DFT results

Within DFT (LDA), the (110) surface of Ni4AgAl5 (P4/mmm) (8.1 Å film) (remark: doubtful: it includes the strain energy of another functional's geometry) is found to have a surface formation energy of 1.9 J m⁻².
Within DFT-r2SCAN, monoclinic Sc6SiSe5(0 1 0) surface (C2/m, monoclinic) (17.2 Å thin film) is found to have a surface formation energy of 0.9 J m⁻².
Within DFT-PBEsol, tetragonal HfCuSiAs(1 0 0) surface (P4/nmm, tetragonal) (7.2 Å thin film) is found to have a surface formation energy of 1.8 J m⁻².
Within DFT (LDA), tetragonal MgSc2Fe(1 1 0) surface (P4/mmm, tetragonal) (4.4 Å thin film) (remark: doubtful: it includes the strain energy of another functional's geometry) is found to have a surface formation energy of 1.4 J m⁻².
monoclinic Sr2AgAl(0 1 0) surface (P21/m, monoclinic) (9.3 Å thin film) was studied in r2SCAN+D3(BJ)-ATM, where its surface formation energy equals 0.7 J m⁻².
Within DFT-PBEsol, rhombohedral BaMoF6(11-20) surface (R-3m, rhombohedral) (11.2 Å thin film) is found to have a surface formation energy of 0.1 J m⁻².
rhombohedral ordered GeS0.4Se0.4Te0.2(11-20) surface (R3m, rhombohedral) (7.8 Å thin film) was studied in r2SCAN+SOC (remark: doubtful: it includes the strain energy of another functional's geometry), where its surface formation energy equals 0.2 J m⁻².
Within HISS, tetragonal NiCu4(1 0 1) surface (I4/mmm, tetragonal) (7.4 Å thin film) (remark: doubtful: it includes the strain energy of another functional's geometry) is found to have a surface formation energy of 1.7 J m⁻².
The (111) surface of Na (Im-3m) (14.5 Å film) was studied in WC (remark: doubtful: it includes the strain energy of another functional's geometry), where its surface formation energy equals 0.3 J m⁻². Experimentally, Na (Im-3m) has a mean surface energy of 0.28 J/m².
monoclinic Ti4TaRu(0 1 0) surface (C2/m, monoclinic) (11.1 Å thin film) was studied in DFT-HSE06 (remark: doubtful: it includes the strain energy of another functional's geometry), where its surface formation energy equals 2.3 J m⁻².
monoclinic InGeTe3(0 1 0) surface (P21/m, monoclinic) (4.2 Å thin film) was studied in r2SCAN+D3(BJ)+SOC (remark: doubtful: it includes the strain energy of another functional's geometry), where its surface formation energy equals 0.3 J m⁻².
monoclinic Ca5Pd2(0 0 1) surface (C2/c, monoclinic) (3.8 Å thin film) was studied in PET-OMAD-S (machine-learned potential), where its surface formation energy equals 0.6 J m⁻².
orthorhombic Au2CuSn3(0 1 0) surface (Cmcm, orthorhombic) (11.2 Å thin film) was studied in SG4 (remark: doubtful: it includes the strain energy of another functional's geometry), where its surface formation energy equals 0.8 J m⁻².
orthorhombic CaRh2B2(0 1 0) surface (Fddd, orthorhombic) (6.9 Å thin film) was studied in MACE-MPA-0 (machine-learned potential), where its surface formation energy equals 1.6 J m⁻².
Within DFT-HSE06, tetragonal LaNiRuGe2(1 0 0) surface (I-4m2, tetragonal) (12.2 Å thin film) (remark: doubtful: it includes the strain energy of another functional's geometry) is found to have a surface formation energy of 1.5 J m⁻².
monoclinic ordered Sc0.4In0.4Ga0.2N(1 0 0) surface (C2/m, monoclinic) (13.8 Å thin film) was studied in r2SCAN+rVV10, where its surface formation energy equals 3.1 J m⁻².
orthorhombic TiNb5(1 0 0) surface (Cmmm, orthorhombic) (9.2 Å thin film) was studied in DFT-r2SCAN, where its surface formation energy equals 2.1 J m⁻².
Within rMS-RPBEl, monoclinic Hf2NbVN4(0 1 0) surface (Cm, monoclinic) (6.2 Å thin film) (remark: doubtful: it includes the strain energy of another functional's geometry) is found to have a surface formation energy of 2.5 J m⁻².
orthorhombic Sr2Zn3O5(0 1 0) surface (Immm, orthorhombic) (4.2 Å thin film) was studied in vdW-DF3-opt1 (remark: doubtful: it includes the strain energy of another functional's geometry), where its surface formation energy equals 0.9 J m⁻².
Within DFT-HSE06, tetragonal Ba2IrO4(1 0 0) surface (I4/mmm, tetragonal) (10.0 Å thin film) (remark: doubtful: it includes the strain energy of another functional's geometry) is found to have a surface formation energy of 1.0 J m⁻².
Within LDA (VWN), orthorhombic VCr(0 1 0) surface (Cmmm, orthorhombic) (8.3 Å thin film) (remark: doubtful: it includes the strain energy of another functional's geometry) is found to have a surface formation energy of 3.2 J m⁻².
The (11-20) surface of TiRu3Al2 (P-3m1) (8.5 Å film) was studied in AM05 (remark: doubtful: it includes the strain energy of another functional's geometry), where its surface formation energy equals 2.7 J m⁻².
Within PET-MAD-S 1.6 (machine-learned potential), hexagonal UOs2(10-10) surface (P63/mmc, hexagonal) (14.0 Å thin film) is found to have a surface formation energy of 2.6 J m⁻².
Within WC, tetragonal La3Ag2Zn(1 1 0) surface (P4/mmm, tetragonal) (7.9 Å thin film) (remark: doubtful: it includes the strain energy of another functional's geometry) is found to have a surface formation energy of 1.1 J m⁻².